We ran PET-OMat-S (machine-learned potential) on Mn2Fe2CoNi (space group P4mm) (1/1 superlattice) and found that its Hill-averaged shear modulus GH is 61.30 GPa, its VRH-averaged elastic modulus E is 152.9 GPa, its Voigt-Reuss-Hill Poisson ratio ν_VRH is 0.247, its isotropic aggregate VP is 4.764 km/s, its aggregate shear-wave velocity VS is 2.761 km/s and its Debye temperature from elastic wave velocities is 402.2 K.